Crystal, Symmetry, Case, Method, Median mean free path (MFP) of heat-conducting phonons [nm], Thermal-conductivity-weighted median phonon group velocity [km/s], Median phonon scattering time for heat-carrying modes [ps]
Cd2SnSiAs4, I-42m, at 300 K, r²SCAN+rVV10, 85, 1.9, 45